Calculated properties

| Formula | Space group | Functional | Result |
|---|---|---|---|
| Cu2S | P-1 | DFT (r2SCAN) | magnetic moment per atom 0.00 μB per atom |
| orthorhombic LaNaSe4Sr2 | Cmmm | DFT (r2SCAN) | volume 30.0 Å3/atom |
| orthorhombic NaNiO2 | Cmcm | r2SCAN+U | enthalpy of formation -1.34 eV/atom |
| vacancy-ordered double perovskite Br6PtRb2 | - | DFT-PBE | density 4.51 g cm⁻³; formation energy ΔEcp relative to the most competing phases -100 meV/atom; cohesive energy 2.74 eV/atom |
| CaKrCl2 | R-3m | r2SCAN+rVV10 | density 2.53 g cm⁻³; cohesive energy 3.32 eV/atom |
| monoclinic P2Pa | C2/m | DFT (r2SCAN) | magnetic moment per atom 0.00 μB per atom |
| tetragonal ordered Na0.25Li0.75MnF5 | I41/a | hybrid DFT (HSE06) | calculated band gap 4.07 eV |
| monoclinic Co4O8Rb3 | C2 | r2SCAN+U | enthalpy of formation -1.29 eV/atom |
| tetragonal P2SrV2 | I4/mmm | DFT-PBE | enthalpy of formation -0.87 eV/atom |
| B2Co3O6 kotoite | - | r2SCAN+U+rVV10 | magnetic moment per atom 0.00 μB per atom |
| calcite-type TiBO3 | R-3c | DFT-PBE | enthalpy of formation -2.58 eV/atom |
| Sr2AlOsO6 | Fm-3m | DFT (r2SCAN) | density 7.04 g cm⁻³; cohesive energy 5.86 eV/atom |